Within r2SCAN meta-GGA, (H3O)VF6 [P-1] is found to have a r2SCAN band gap without spin-orbit coupling of 3.54 eV.
C17H14O3S2 [P-1, triclinic] was studied in r2SCAN meta-GGA, where its r2SCAN band gap without spin-orbit coupling equals 2.96 eV.
F1 Lu1 O3 Se1 [P21/m, monoclinic] was studied in r2SCAN meta-GGA, where its r2SCAN band gap without spin-orbit coupling equals 4.34 eV.
Within r2SCAN meta-GGA, I1 Sc1 Te1 [Pmmn, orthorhombic] is found to have a r2SCAN band gap without spin-orbit coupling of 0.97 eV.
Within r2SCAN meta-GGA, C12H12ClNO2S3 [P-1] is found to have a r2SCAN band gap without spin-orbit coupling of 1.80 eV.
Within r2SCAN meta-GGA, Ag1 Bi1 O8 Se2 [I-4, tetragonal] is found to have a r2SCAN band gap without spin-orbit coupling of 2.40 eV.
Within r2SCAN meta-GGA, Ba4 O1 S3 [Pmm2, orthorhombic] is found to have a r2SCAN band gap without spin-orbit coupling of 2.48 eV.
Within r2SCAN meta-GGA, Cd1 K4 O8 Pd3 [C2/m, monoclinic] is found to have a r2SCAN band gap without spin-orbit coupling of 0.76 eV.
AuAlSe2 [C2] was studied in r2SCAN meta-GGA, where its r2SCAN band gap without spin-orbit coupling equals 2.12 eV.
Within r2SCAN meta-GGA, C4H16Cd2O15S [C2/c] is found to have a r2SCAN band gap without spin-orbit coupling of 5.22 eV.
Within r2SCAN meta-GGA, CuSnAsS4 [Imma] is found to have a r2SCAN band gap without spin-orbit coupling of 0.29 eV.
Within r2SCAN meta-GGA, As5 Rh5 V4 [I-4, tetragonal] is found to have a r2SCAN band gap without spin-orbit coupling of 0.63 eV.
Within r2SCAN meta-GGA, C16H11AgN4O3 [P-1, triclinic] is found to have a r2SCAN band gap without spin-orbit coupling of 1.36 eV.
Br3 Cu1 Rb2 [Pnma, orthorhombic] was studied in r2SCAN meta-GGA, where its r2SCAN band gap without spin-orbit coupling equals 2.39 eV.
Within r2SCAN meta-GGA, C16H20F12O4 [P-1, triclinic] is found to have a r2SCAN band gap without spin-orbit coupling of 6.95 eV.
Within r2SCAN meta-GGA, As1 Li2 Na1 S4 [I-42m, tetragonal] is found to have a r2SCAN band gap without spin-orbit coupling of 2.25 eV.
Within r2SCAN meta-GGA, C14H13AgBF4N5 [P-1] is found to have a r2SCAN band gap without spin-orbit coupling of 2.15 eV.
C2H3KN10O3 [P21/c] was studied in r2SCAN meta-GGA, where its r2SCAN band gap without spin-orbit coupling equals 3.43 eV.
Within r2SCAN meta-GGA, Al1 O6 Pa1 Sr2 [P21/c, monoclinic] is found to have a r2SCAN band gap without spin-orbit coupling of 3.79 eV.
Cl6 F2 Sr1 [P-1, triclinic] was studied in r2SCAN meta-GGA, where its r2SCAN band gap without spin-orbit coupling equals 1.93 eV.
Within r2SCAN meta-GGA, C6H16ClN [P31c] is found to have a r2SCAN band gap without spin-orbit coupling of 6.27 eV.
Al1 Au1 Te2 [P-1, triclinic] was studied in r2SCAN meta-GGA, where its r2SCAN band gap without spin-orbit coupling equals 1.22 eV.
Within r2SCAN meta-GGA, Ba1 F6 Se1 [R-3m, rhombohedral] is found to have a r2SCAN band gap without spin-orbit coupling of 4.46 eV.
Within r2SCAN meta-GGA, Cl4 I2 K2 Ti1 [I4/mmm, tetragonal] is found to have a r2SCAN band gap without spin-orbit coupling of 1.66 eV.
Within r2SCAN meta-GGA, Cd2 Cs2 Sn1 Te4 [C2/m, monoclinic] is found to have a r2SCAN band gap without spin-orbit coupling of 1.12 eV.
Br3 Ca6 N1 P2 [C2/m, monoclinic] was studied in r2SCAN meta-GGA, where its r2SCAN band gap without spin-orbit coupling equals 2.06 eV.
BiIn2Se4I [Pnma] was studied in r2SCAN meta-GGA, where its r2SCAN band gap without spin-orbit coupling equals 1.78 eV.
Within r2SCAN meta-GGA, CsMgP [P4/nmm] is found to have a r2SCAN band gap without spin-orbit coupling of 1.59 eV.
diamond-cubic germanium [Fd-3m, cubic] was studied in r2SCAN meta-GGA, where its r2SCAN band gap without spin-orbit coupling equals 0.37 eV.
Cs6 S6 U1 [R-3, rhombohedral] was studied in r2SCAN meta-GGA, where its r2SCAN band gap without spin-orbit coupling equals 1.24 eV.
Within r2SCAN meta-GGA, Ga1 O5 Sb1 Sr1 [C2/c, monoclinic] is found to have a r2SCAN band gap without spin-orbit coupling of 3.05 eV.
Within r2SCAN meta-GGA, Ba1 N2 Th1 [P63/mmc, hexagonal] is found to have a r2SCAN band gap without spin-orbit coupling of 0.67 eV.